When C$_6$H$_2$F$_4$O$_2$ [P2$_1$/c] ((010) in-plane biaxial strain of +1%) is calculated with r2SCAN+D3(BJ), the largest F–ligand distance in the first coordination shell is 1.340 Å and the strain component in the direction normal to (010) is -1.305 %.
When C6FI2N3O6 [C2] (+1% uniaxial strain along [001]) is calculated with HSE06+D3, the largest F–ligand distance in the first coordination shell is 1.315 Å and the avg. transverse strain ε$_T$ is -0.481 %.
We ran r2SCAN+D3(BJ) on PtNO2F6 [Cmmm] (-1.6% uniaxial strain along [010]) and found that its largest F–ligand distance in the first coordination shell is 1.911 Å and its avg. transverse strain ε$_T$ is 0.613 %.
When AlAg$_3$F$_8$ [C222] is calculated with DFT (r2SCAN), the largest F–ligand distance in the first coordination shell is 2.104 Å.
When CuNa$_2$F$_4$ [P2$_1$/c] ((010) in-plane biaxial strain of +2.4%) is calculated with DFT (r2SCAN), the largest F–ligand distance in the first coordination shell is 1.950 Å.
We ran rev-vdW-DF2 on AsOF [P2$_1$] ((010) in-plane biaxial strain of +0.5%) and found that its largest F–ligand distance in the first coordination shell is 1.824 Å and its strain component in the direction normal to (010) is -0.264 %.
When Ag2AsOF5 [Imm2] (+1% biaxial strain in the (001) plane) is calculated with hybrid DFT (HSE06), the largest F–ligand distance in the first coordination shell is 1.813 Å and the strain component in the direction normal to (001) is -0.929 %.
When PdO2F2 [P-1] (at 0.5 GPa) is calculated with HSE06+D3, the largest F–ligand distance in the first coordination shell is 2.112 Å and the ΔV/V$_0$ is -1.867 %.
When VMgF$_6$ [C2/m] ((100) in-plane biaxial strain of -2%) is calculated with DFT (r2SCAN), the largest F–ligand distance in the first coordination shell is 1.962 Å and the strain component in the direction normal to (100) is 0.678 %.
We ran hybrid DFT (HSE06) on Ga$_2$F$_3$ [C2/m] (P = 4 GPa) and found that its largest F–ligand distance in the first coordination shell is 2.384 Å and its ΔV/V$_0$ is -7.207 %.
We ran rVV10 on C$_{18}$H$_{10}$F$_3$NO$_6$S$_4$ [P$\bar{1}$] and found that its largest F–ligand distance in the first coordination shell is 1.369 Å.
We ran r2SCAN+D3(BJ) on C$_3$F$_6$ [P$\bar{1}$] and found that its largest F–ligand distance in the first coordination shell is 1.349 Å.
We ran DFT (r2SCAN) on Sc$_3$SbIn$_2$F$_{14}$ [Imm2] (P = 5 GPa) and found that its largest F–ligand distance in the first coordination shell is 2.520 Å and its ΔV/V$_0$ is -5.690 %.
When alpha-carbon tetrafluoride [C2/c] (P = 1 GPa) is calculated with HSE06+D3, the largest F–ligand distance in the first coordination shell is 1.325 Å and the ΔV/V$_0$ is -9.518 %.
When ZnAs2F12 [P-1] (at 4.5 GPa) is calculated with r2SCAN+D3(BJ), the largest F–ligand distance in the first coordination shell is 2.010 Å and the ΔV/V$_0$ is -9.672 %.
We ran hybrid DFT (HSE06) on MgGaF5 [C2/c] (-2.4% biaxial strain in the (100) plane) and found that its largest F–ligand distance in the first coordination shell is 1.989 Å and its strain component in the direction normal to (100) is 0.296 %.
When PaRbF$_6$ [Cmme] is calculated with r2SCAN+D3(BJ), the largest F–ligand distance in the first coordination shell is 2.631 Å.
When Bi$_2$AgF$_8$ [C2/m] (P = 5 GPa) is calculated with DFT (r2SCAN), the largest F–ligand distance in the first coordination shell is 2.785 Å and the ΔV/V$_0$ is -6.545 %.
We ran DFT (r2SCAN) on CuGeF4 [C2/c] (at 6 GPa) and found that its largest F–ligand distance in the first coordination shell is 2.217 Å and its ΔV/V$_0$ is -10.88 %.
We ran rVV10 on C$_{10}$H$_8$Br$_2$F$_2$N$_2$Pd [P$\bar{1}$] (P = 1 GPa) and found that its largest F–ligand distance in the first coordination shell is 2.252 Å and its ΔV/V$_0$ is -6.210 %.
We ran HSE06+D3 on CF5NS2 [P-1] (at 6 GPa) and found that its largest F–ligand distance in the first coordination shell is 1.580 Å and its ΔV/V$_0$ is -23.57 %.
When F [Fmmm] (at 4 GPa) is calculated with HSE06+D3, the largest F–ligand distance in the first coordination shell is 1.386 Å and the ΔV/V$_0$ is -24.53 %.
When SrCaNi4F12 [C2/m] (+1% biaxial strain in the (001) plane) is calculated with hybrid DFT (HSE06), the largest F–ligand distance in the first coordination shell is 2.052 Å and the strain component in the direction normal to (001) is -1.067 %.
We ran DFT (r2SCAN) on BiAgCuF$_8$ [Cm] (uniaxial strain ε = -0.75% along [100]) and found that its largest F–ligand distance in the first coordination shell is 2.288 Å.
When KrF3 [P21/c] (at 1 GPa) is calculated with r2SCAN+D3(BJ), the largest F–ligand distance in the first coordination shell is 1.898 Å and the ΔV/V$_0$ is -5.545 %.
When H$_3$GaNF$_3$ [Aem2] is calculated with DFT (r2SCAN), the largest F–ligand distance in the first coordination shell is 1.990 Å.
We ran r2SCAN+D3(BJ) on C$_{10}$H$_4$F$_3$NO$_2$S [P2$_1$/c] (P = 8 GPa) and found that its largest F–ligand distance in the first coordination shell is 1.349 Å and its ΔV/V$_0$ is -22.16 %.
We ran hybrid DFT (HSE06) on In$_2$F$_3$ [C2/m] ((001) in-plane biaxial strain of +0.75%) and found that its largest F–ligand distance in the first coordination shell is 2.910 Å and its strain component in the direction normal to (001) is -0.885 %.